Calculated properties

With RPBE//rev-vdW-DF2, we obtain for HCOO adsorbed on Ru(0001) precovered with 3.1 Me-amd per nm² (1.59 nm² cell, Me-amd: N,N'-dimethylacetamidinate) (remark: the same calculation in rev-vdW-DF2 missed its lab check on clean surfaces) a formation energy (against H2O(g), CH4(g) and H2(g)) of 2.83 eV.
With RPBE//rev-vdW-DF2, we obtain for CH2C(CH2)N adsorbed on Ni/Si-terminated NiSi(010) (axes b < a < c) (remark: the same calculation in rev-vdW-DF2 missed its lab check) a formation energy (against CH4(g), NH3(g) and H2(g)) of 3.61 eV.
With r2SCAN meta-GGA, we obtain for amorphous indium zinc oxide (In:Zn = 1:5 in atomic ratio) with interstitial oxygen (at a site where it rests at charge 0 as a peroxide ion, with O bonded to In at 2.16 Å, In at 2.21 Å, and O bonded to Zn at 1.97 Å, Zn at 2.00 Å, Fermi level at the conduction band minimum, against ½O2) (remark: a learned potential made the glass; not checked against measurements, and a related check on crystals missed; one site in one model; includes a lasting rearrangement of the glass) a formation energy (charge -2) of -1.00 eV.
With r2SCAN meta-GGA, we obtain for substitutional Ga on the As site near the interface of Al2O3 on cation-terminated In0.5Ga0.5As(001) (2.6 Å into the In0.5Ga0.5As from interface 1, the upper cation-terminated (001) face of In0.5Ga0.5As against Al2O3, at a site bonded to 2 Ga + 2 In, Fermi level at the VBM of In0.5Ga0.5As, against α-Ga and grey As) (remark: one site in one model; includes a wider rearrangement of the stack; not checked against measurements) a formation energy (charge -1) of 2.13 eV.
Calculations on cyclo[CCH2CH2CHCHCH2CH2CH]/Ir(111) with 3.9 N/nm² preadsorbed (1.03 nm² cell) with RPBE//rev-vdW-DF2 (remark: the same calculation in rev-vdW-DF2 missed its lab check on clean surfaces; the layer rearranges into a higher form than its reference, and a lower one may exist) yield a formation energy (against CH4(g) and H2(g)) of 10.02 eV and a change in adsorption energy from the clean surface (positive if weaker) of 0.65 eV.
Calculations on the CHCHCHCHCHC adsorbate on Pt(111) with optB88-vdW//rev-vdW-DF2 (remark: the same calculation in rev-vdW-DF2 missed its lab check) yield a formation energy (against CH4(g) and H2(g)) of 5.92 eV.
With DD-PBE0, we obtain for amorphous gallium zinc oxide (Ga:Zn = 2:1 in atomic ratio) with interstitial fluorine (at a site where it rests at charge -1 as a fluoride ion, with F bonded to Zn at 1.97 Å, Ga at 2.09 Å, Fermi level at the conduction band minimum, against ½F2) (remark: a learned potential made the glass; not checked against measurements; one site in one model; includes a lasting rearrangement of the glass) a formation energy (charge -1) of -4.11 eV.
Calculations on atomic Si adsorbed on Si-terminated PtSi(011) (axes b < a < c) precovered with 15.8 Si per nm² (1.58 nm² cell) with r2SCAN+rVV10//rev-vdW-DF2 (remark: the same calculation in rev-vdW-DF2 missed its lab check on clean surfaces; the search may have missed a lower arrangement of the layer) yield a formation energy (against SiH4(g) and H2(g)) of 0.19 eV and a change in adsorption energy from the clean surface (positive if weaker) of 0.14 eV.